Na4AlNH4 (P3m1); r2SCAN+rVV10; ΔEf -0.47 eV per atom
P12O25 (Pmn21); r2SCAN+rVV10; net spin moment 0.00 μB per atom
ZnSiO3 (R-3); DFT (r2SCAN); shear modulus 24 GPa; Young's modulus 59 GPa
WOs7 (P-6m2); DFT (r2SCAN); net spin moment 0.00 μB per atom
SrNb2O6 (strontium metaniobate) (Amm2); DFT (r2SCAN); net spin moment 0.00 μB per atom
Mg2NbN3 (C2/c); DFT (r2SCAN); ε∞ (r2SCAN) 6.04
Cr5Ge (R-3m); DFT (r2SCAN); net spin moment 0.00 μB per atom
NbP2Se7 (C2/m); r2SCAN+rVV10; crystal density 4.23 g cm⁻³; energy above the lowest-energy combination of other phases 15 meV per atom; cohesive energy (E_coh) 3.62 eV per atom